First-principles data

Task: estimate the DFT-r2SCAN result for TiSi2-type titanium digermanide.
Answer: structural energy difference relative to the Immm form -170.8 meV/atom